trigonal Al8CuRhW2 (space group P312, No. 149) by PBEsol => volume per atom 14.6 Å3/atom
Cu2Au2SnPbO4 (space group C2) by r²SCAN => volume per atom 15.9 Å3/atom
Hf5Sc3In (space group Fmm2) by r2SCAN-L => volume per atom 22.6 Å3/atom
rhombohedral Ga3Zn3Ti (space group R-3m, No. 166) by r²SCAN => volume per atom 16.5 Å3/atom